GaPt₈Sc₂Sb (space group R3m, rhombohedral), under 3 GPa
functional: r2SCAN+rVV10
DOS near EF (about ±0.4 eV): 0.417 states/eV per atom